First-principles data

Calculations on a Sn dopant on a Mg site in magnesium monoxide (spin state with total moment 1 μB for defect charge +1 and 0 μB for defect charge 0) with r²SCAN (remark: one charge is never the lowest (negative U); such values missed their lab check) yield a ΔE_rel at q = +1, initial geometry q = 0 of 1.31 eV, a Huang–Rhys S of the final charge state +1 after a vertical transition at the geometry of charge state 0 of 17, an effective phonon energy ħΩ in charge state +1, along the +1/0 configuration coordinate of 71 meV, a ΔE_rel at q = 0, initial geometry q = +1 of 1.31 eV, a Huang–Rhys S of the final charge state 0 after a vertical transition at the geometry of charge state +1 of 17 and an effective phonon energy ħΩ in charge state 0, along the +1/0 configuration coordinate of 73 meV. With RPBE, we obtain for Hf at the Σ5 (001) twist grain boundary in bcc Mo (one solute atom per 0.99 nm²) (remark: the same calculation in r2SCAN missed its lab check) a min E_seg vs. substitutional solute in bulk Mo (E_seg < 0: segregation favored) of -0.44 eV. With r2SCAN+rVV10, we obtain for wurtzite ZnO doped with 8.33% Cd on the cation sites (biaxially strained (-2%) (0001) film, single Zn44Cd4O48 SQS, coherent polarization reversal through the layered hexagonal phase) (remark: this method missed its lab check; real films switch at far lower fields) an intrinsic switching field from the maximum slope of the energy path, forward of 40.2 MV/cm and a backward intrinsic coercive field (maximum-slope estimate from the switching path) of 41.6 MV/cm. Calculations on Al on Zr's site next to W on Hf's site in HfZrO4 (Pc) (polar orthorhombic phase, Hf and Zr in alternate (001) planes, charge -1, spin 1, about C1 symmetry, nucleus: Hf with 7 O at 2.05 to 2.25 Å, 3.53 Å from the atom with the most spin) with HSE (remark: hardly checked against measurements for such a metal; the isotropic part lacks core polarization) yield a hafnium-177 hyperfine interaction tensor eigenvalue closest to zero of 4.32 MHz, an intermediate-magnitude principal value of the ¹⁷⁷Hf hyperfine tensor of 4.54 MHz and a principal component of A(¹⁷⁷Hf) with the largest absolute value of 5.34 MHz. With r2SCAN on r2SCAN+rVV10 geometries, we obtain for the reaction Ga-O + H2S → Ga-SH + H-O of one molecule with one Ga-O bond in Ga2O3 glass (one representative bond, d(Ga–O) = 2.01 Å, forming ∠Ga–O–Ga = 107° and 131°, attacked Ga bound to 6 O, leaving O to 3 Ga) (remark: barely checked against measurements; a learned potential made the glass; other bonds change too; probably about 0.2 eV too low, to judge by coupled cluster on molecules; the search is unsure in glasses with a metal) a saddle-point energy (isolated molecule + pristine glass taken as zero) of 3.14 eV and a transition-state energy above the molecule's lowest state beside the bond of 0.25 eV. With HSE, we obtain for a Zn dopant on a Sn site in rutile tin(IV) oxide (P42/mnm, No. 136) (charge 0, spin 1, about C2v symmetry, nucleus: O with 2 Sn at 2.14 to 2.16 Å and 1 Zn at 2.32 Å, with the most spin, mean of 2 alike) (remark: a lower, rearranged state exists) a smallest-magnitude principal value of the ¹⁷O hyperfine tensor of 41.0 MHz, a ¹⁷O HFC principal value Aii (second largest in magnitude) of 42.1 MHz, an oxygen-17 hyperfine interaction tensor eigenvalue farthest from zero of -159 MHz and a core-polarisation term of the isotropic ¹⁷O HFCC of 57.6 MHz. Calculations on interstitial Ni at the As core of the perfect 60° dislocation in GaAs (F-43m) (Burgers vector 1/2⟨110⟩, line along ⟨110⟩, glide plane (111), core structure: glide set, with a 5/7 ring and a single period, one defect per 16.0 Å of line) with r²SCAN (remark: not checked against measurements) yield an ε(+1/0) − E_VBM,bulk at the core of 0.26 eV and a (+1/0) transition level above the bulk valence band maximum for the defect in bulk material of 0.17 eV. Calculations on the reaction Ti(N(CH3)2)3Cp(g) + 5/2 SiH2Cl2(g) → TiSi2(s) + CpH(g) + 3 CH3NCH2(g) + 1/2 SiCl2(g) + 3/2 H2(g) + 4 HCl(g) with optB88-vdW//rev-vdW-DF2 (remark: this method missed its lab check, putting depositions too far uphill) yield a ΔEel for the reaction of 8.37 eV, a Gibbs reaction energy at 200 °C, all gases at 1 bar each of 3.43 eV, a Gibbs reaction energy at 300 °C, all gases at 1 bar each of 2.52 eV and a Gibbs reaction energy at 400 °C, all gases at 1 bar each of 1.62 eV. With r2SCAN+rVV10, we obtain for the band of the bend of OH bonded to two Al (mixed with the Mo-F stretch of F bonded to Mo; the 4th highest in wavenumber of 4 such; one mode per cell) at the reacting site before the step O-H* + O-MoF5* → (O)2MoF4* + HF (earlier: MoF6 binds at O-H and loses F as HF) on hydroxylated α-Al2O3(0001), with 15.3 bridging OH per nm² (1.4 nm² cell) (remark: not checked against measurements; less sure, as it couples to atoms that were held) an IR intensity per cell with the field normal to the surface of 0.5 km/mol. Calculations on the band of the wag of NH2 bonded to Hf (mixed with the torsion of NH2 bonded to Hf; the higher in wavenumber of 2 such; one mode per cell) at the reacting site after the step N-Hf(NH2)(NMe2)2* + NH3 → N-Hf(NH2)2(NMe2)* + HNMe2 (earlier: Hf(NMe2)4 binds at N-H and loses NMe2 as HNMe2, then NH3 replaces the grafted group's NMe2 with NH2, releasing HNMe2) on β-phase Si3N4 (0001) surface with areal densities of 6.0 NH2/nm² and 6.0 NH/nm² (1.5 nm² per periodic cell) with r2SCAN+rVV10 (remark: not checked against measurements; the product may have lower forms) yield an IR intensity per cell with the field normal to the surface of 15 km/mol. Calculations on the reaction O-SiH2(NMe2)* + NH3 → O-SiH2(NH2)* + HNMe2 (co-reactant's ligand exchange; following O-H* + SiH2(NMe2)2 → O-SiH2(NMe2)* + HNMe2; the grafted Si is bonded to one O of the surface) on low-cristobalite SiO2(101) carrying 4.9 single (Q³) SiOH groups per 100 Å² (A_cell = 1.63 nm²) with HSE06-D3(BJ)//r2SCAN+rVV10 with a CCSD(T) cluster correction (remark: not checked against measurements) yield an adsorption energy E_ads of the reactant (negative = exothermic) of -0.57 eV, an energy of the separated products relative to the separated reactants of 0.16 eV, a pre-desorption reaction energy E_rxn (vs. separated reactants) of -0.28 eV and a desorption energy E_des of the gaseous product of 0.43 eV. Calculations on an additional N atom in a-TiSi (in one cell, at the most stable site, with nearby atoms Si 1.86, Ti 2.00, Ti 2.09, Ti 2.14, Ti 2.17, Ti 2.45 Å away, without zero-point energy) with r²SCAN (remark: not checked against measurements; a learned potential made the glass) yield a solution energy per atom at the most stable site relative to N2 gas of -2.04 eV.